Computed values

RuCoAg₂Al₆ in No. 156, with the lattice vectors of RuCoCu₂Al₆ by r2SCAN → electronic DOS in a window of about ±0.2 eV centered on the Fermi energy 0.304 states/eV per atom, isotropic shear modulus μ (Hill approximation) 87.31 GPa, E_Hill 226.4 GPa, C11 294.6 GPa, C12 132.7 GPa, C13 112.7 GPa
La2RhIn4Pb2 in I4/mmm, on the lattice of La2RhIn4Ge2 by HSE06 → electronic DOS in a window of about ±0.2 eV centered on the Fermi energy 0.270 states/eV per atom